Calculated properties

Crystal; Case; Functional; Remark; Result
CH3C(CH3)OH* → CH3C(CH3)O* + H* on Cu(111); -; RPBE//rev-vdW-DF2; not checked against measurements; reaction energy (each species adsorbed separately) -0.88 eV
the reaction RhHCl2* → RhCl2* + H* on Al/Rh-terminated RhAl(110); -; rev-vdW-DF2; this method puts whole depositions too far uphill; reaction energy (each species adsorbed separately) -0.31 eV
CH3N(C)CH* fragmentation step giving CH3NC* + CH* on an Rh(111) slab; -; optB88-vdW//rev-vdW-DF2; not checked against measurements; reaction energy (each species adsorbed separately) -0.77 eV
a-SiO2 with an OH site density of 4.1 sites/nm²; "reaction [C4H10O3P]* + Mo(cht)(CO)3 → [C4H10O3P]Mo(cht)(CO)2* + CO (Mo(cht)(CO)3 = tricarbonyl(cycloheptatriene)molybdenum) at a full inhibitor layer of butylphosphonic acid (bound by BuPO3H2 + OH* → PC4H10O3* + H2O; 3.4 per nm²), 1.45 nm² of surface per supercell"; r2SCAN+rVV10; "not checked against measurements; one patch of a glass that a learned potential made; the separated products may be too high; the slab has a lower form"; reaction energy (from the separated reactants to the separated products) 1.33 eV